Computed values

Compound	Method	Remark	Site-to-site variation (standard deviation) of the +1/0 defect level [eV]	Site-to-site variation (standard deviation) of the 0/-1 defect level [eV]	Width (standard deviation) of the distribution over sites of VBM-referenced (+1/0) transition levels [eV]	Width (standard deviation) of the distribution over sites of VBM-referenced (0/-1) transition levels [eV]
substitutional N at the O site in low-density amorphous InGaZnO4 (ρ = 5.24 g/cm³)	HISS	a learned potential made the glass; not checked against measurements, and a related check on crystals missed; a single hole may be bound too weakly	0.45	0.40	0.44	0.41